{"formula": "amorphous SiO2 with 4.1 OH per nm²", "case": "band of the rock of CH3 bonded to C (mixed with the C-C stretch of CH3 bonded to C; 2 modes per cell) at the reacting site before the step O-H* + O-Ru(EtCp)* → (O)2Ru* + EtCpH (earlier: Ru(EtCp)(dmpd) binds at O-H and loses dmpd as Hdmpd; dmpd = 2,4-dimethylpentadienyl), 1.5 nm² cell", "xc": "PBEsol", "remark": "not checked against measurements; one small patch, and a learned potential made the glass", "infrared intensity I_⊥ (per cell, field perpendicular to the surface plane) [km/mol]": 1.4}